Computed values

formula & space group & case & theory & result \\
\hline
TaRhNi4 & F-43m & neutral Rh vacancy, 24-atom cell & DFT (PBEsol) & density of states within about 0.4 eV of the Fermi level 1.107 states/eV per atom \\
HfNb2Ir9 & P-3m1 & - & DFT-LDA & volume 14.5 Å³ per atom \\
Hf4RhCu & P4/mmm & neutral Hf vacancy (next to 4 Cu and 9 Hf), 24-atom cell & DFT (PBEsol) & density of states within about 0.4 eV of the Fermi level 0.881 states/eV per atom \\
orthorhombic GaNOZn(010) surface & #26 & slab thickness = 16.7 Å & DFT (PBEsol) & surface energy 1.44 J/m² \\